First-principles data

C at the Σ17 (410)[001] symmetric tilt grain boundary in fcc Cu, interstitial, 1.26 solute atoms per nm² by r²SCAN -> shortest C–Cu interatomic distance 1.95 Å, Bader partial charge on the C solute -1.05 e, extra boundary-normal displacement of the grains compared with the clean boundary (positive = expansion) 0.04 Å
CH3C(CH2)NC/NiSi(111) adsorption system (Ni/Si-terminated, precovered with 13.0 Si atoms nm⁻²), cell cross-section 1.16 nm^2 by rev-vdW-DF2 (remark: the surface itself rearranges) -> net charge of the adsorbed species by Bader analysis -2.46 e, adsorption-induced work function change -0.26 eV, highest harmonic wavenumber of the adsorbate 3047 1/cm
clean W(110), triethylaluminium adsorbed, simulation cell cross-section 1.13 nm² by transition-state theory on r²SCAN+rVV10 (remark: a lower, reacted state exists) -> molecular desorption activation energy from the local Arrhenius slope at 250 °C 2.74 eV, log10 of the prefactor of molecular desorption in s⁻¹ at 250 °C 20.1, log10[k_des,mol (s⁻¹)] at 150 °C -12.6, log10[k_des,mol (s⁻¹)] at 250 °C -6.3, log10[k_des,mol (s⁻¹)] at 350 °C -2.1, log10[k_des,mol (s⁻¹)] at 450 °C 0.9
AlN(0001) slab in which three of every four top aluminum atoms carry NH2 and the fourth carries NH3, reaction N-H* + MoF6 → N-MoF5* + HF, simulation cell cross-section 1.00 nm² by ωB97M-V//r²SCAN+rVV10 (remark: r2SCAN+rVV10 missed its lab check on barriers; a lower path may exist; a proton moves first, over the path's highest saddle; includes a surface proton's move; other bonds change too; the polar slab has an unscreened field) -> activation energy from the adsorbed state 0.52 eV